DFT results

At the DD-RSH-CAM level, a phosphorus substitutional on oxygen (P_O) in Y₃Al₅O₁₂ garnet shows a closest phosphorus–oxygen distance, charge state +5 of 1.57 Å, a phosphorus displacement from the lattice site in the +5 charge state of 1.70 Å, a closest phosphorus–oxygen distance, charge state +3 of 1.59 Å, a phosphorus displacement from the lattice site in the +3 charge state of 0.95 Å, a closest phosphorus–oxygen distance, charge state +1 of 1.75 Å and a phosphorus displacement from the lattice site in the +1 charge state of 0.70 Å. According to DD-RSH-CAM, a phosphorus substitutional on oxygen (P_O) in corundum-type Ga₂O₃ has a closest phosphorus–oxygen distance, charge state +3 of 1.63 Å, a phosphorus displacement from the lattice site in the +3 charge state of 1.36 Å, a closest phosphorus–oxygen distance, charge state +1 of 1.69 Å, a phosphorus displacement from the lattice site in the +1 charge state of 0.87 Å, a closest phosphorus–gallium distance, charge state -1 of 2.16 Å and a phosphorus displacement from the lattice site in the -1 charge state of 0.06 Å. According to r²SCAN, interstitial P in monoclinic HfO2 [P21/c] has a closest phosphorus–oxygen distance, charge state +5 of 1.63 Å, a closest phosphorus–oxygen distance, charge state +3 of 1.59 Å, a closest phosphorus–oxygen distance, charge state +1 of 1.73 Å, a closest phosphorus–oxygen distance, charge state -1 of 1.76 Å and a closest phosphorus–hafnium distance, charge state -3 of 2.42 Å. At the HSE level, a phosphorus substitutional on cerium (P_Ce) in ceria (CeO₂) [Fm-3m] (remark: this charge state isn't settled) shows a closest phosphorus–oxygen distance, charge state +1 of 1.57 Å, a phosphorus displacement from the lattice site in the +1 charge state of 0.00 Å, a closest phosphorus–oxygen distance, charge state 0 of 1.57 Å and a phosphorus displacement from the lattice site in the 0 charge state of 0.00 Å. According to HSE, a phosphorus substitutional on oxygen (P_O) in trigonal YOF has a closest phosphorus–oxygen distance, charge state +5 of 1.57 Å, a phosphorus displacement from the lattice site in the +5 charge state of 0.79 Å, a closest phosphorus–oxygen distance, charge state +3 of 1.66 Å, a phosphorus displacement from the lattice site in the +3 charge state of 0.70 Å, a closest phosphorus–oxygen distance, charge state +1 of 1.79 Å and a phosphorus displacement from the lattice site in the +1 charge state of 0.50 Å. At the HSE level, a phosphorus substitutional on tellurium (P_Te) in alpha-TeO₂ [P4₁2₁2] shows a closest phosphorus–oxygen distance, charge state +1 of 1.51 Å, a phosphorus displacement from the lattice site in the +1 charge state of 0.52 Å, a closest phosphorus–oxygen distance, charge state 0 of 1.48 Å, a phosphorus displacement from the lattice site in the 0 charge state of 0.57 Å, a closest phosphorus–oxygen distance, charge state -1 of 1.45 Å and a phosphorus displacement from the lattice site in the -1 charge state of 0.64 Å. According to r²SCAN, a phosphorus substitutional on oxygen (P_O) in wurtzite ZnO [P6₃mc] (remark: this charge state isn't settled) has a closest phosphorus–oxygen distance, charge state +5 of 1.59 Å, a phosphorus displacement from the lattice site in the +5 charge state of 1.64 Å, a closest phosphorus–oxygen distance, charge state +4 of 1.57 Å, a phosphorus displacement from the lattice site in the +4 charge state of 2.01 Å, a closest phosphorus–zinc distance, charge state 0 of 2.21 Å and a phosphorus displacement from the lattice site in the 0 charge state of 0.05 Å. At the HSE level, phosphorus in an interstitial position (Pᵢ) in tetragonal perovskite BaTiO₃ (remark: the perfect host is probably unstable at 0 K) shows a closest phosphorus–oxygen distance, charge state +5 of 1.52 Å, a closest phosphorus–oxygen distance, charge state +3 of 1.54 Å and a closest phosphorus–oxygen distance, charge state -1 of 1.61 Å. At the HSE level, a phosphorus substitutional on oxygen (P_O) in alpha-quartz GeO₂ [P3₁21] shows a closest phosphorus–oxygen distance, charge state +1 of 1.64 Å, a phosphorus displacement from the lattice site in the +1 charge state of 0.98 Å, a closest phosphorus–germanium distance, charge state 0 of 2.22 Å, a phosphorus displacement from the lattice site in the 0 charge state of 0.74 Å, a closest phosphorus–germanium distance, charge state -1 of 2.19 Å and a phosphorus displacement from the lattice site in the -1 charge state of 0.85 Å. According to r²SCAN, a phosphorus substitutional on oxygen (P_O) in HfZrO₄ [P-1] (chemically ordered alloy, 2i lattice site, neighbour shell of 1 Hf, 2 Zr and 1 O with mean radius 2.20 Å) has a closest phosphorus–oxygen distance, charge state +5 of 1.57 Å, a phosphorus displacement from the lattice site in the +5 charge state of 1.37 Å, a closest phosphorus–oxygen distance, charge state +3 of 1.66 Å, a phosphorus displacement from the lattice site in the +3 charge state of 1.34 Å, a closest phosphorus–oxygen distance, charge state +1 of 1.77 Å and a phosphorus displacement from the lattice site in the +1 charge state of 1.33 Å. At the r²SCAN level, P on Mg's site in MgO [Fm-3m] shows a closest phosphorus–oxygen distance, charge state +3 of 1.76 Å, a phosphorus displacement from the lattice site in the +3 charge state of 0.00 Å, a closest phosphorus–oxygen distance, charge state +1 of 1.73 Å and a phosphorus displacement from the lattice site in the +1 charge state of 0.35 Å. At the DD-RSH-CAM level, a phosphorus substitutional on titanium (P_Ti) in cubic SrTiO₃ shows a closest phosphorus–oxygen distance, charge state +1 of 1.74 Å, a phosphorus displacement from the lattice site in the +1 charge state of 0.00 Å, a closest phosphorus–oxygen distance, charge state -1 of 1.63 Å and a phosphorus displacement from the lattice site in the -1 charge state of 0.53 Å.